DFT results

compound, symmetry, functional, remark, formation energy per atom [eV/atom], experiment
Ge9C, R3m, revTPSS, doubtful: it includes the strain energy of another functional's geometry, 0.27, -
tetragonal LaMgGe, #109, PET-OMat-S (machine-learned potential), -, -0.55, -
AuZn3, Pm-3m, PBE, -, -0.12, "AuZn3 (Pm-3n): formation enthalpy = -93.8 kJ/mol, or -0.243 eV/atom (298 K)"
tetragonal Zr₂HgN₂, #99, PBEsol, -, -1.13, -
rhombohedral MgCdSn₂O₆, #146, rSCAN, doubtful: it includes the strain energy of another functional's geometry, -2.05, -
hexagonal HfZrPd₂Al₂, #189, PBE, doubtful: it includes the strain energy of another functional's geometry, -0.75, -
orthorhombic Fe₄O₅, #63, r²SCAN, not the ground state; doubtful: it includes the strain energy of another functional's geometry, -1.46, -
rhombohedral AuSbSSe, #160, PET-MAD-S 1.6 (machine-learned potential), doubtful: it includes the strain energy of another functional's geometry, 0.14, -